First-principles data

SiH2I2 adsorbed on α-quartz SiO2(0001) with 9.7 geminal silanols per nm², coverage 0.70 per nm², intact by ωB97M-V//r2SCAN+rVV10 (remark: the same calculation in r2SCAN+rVV10 missed its lab check) => adsorption energy E_ads (negative = exothermic) -0.50 eV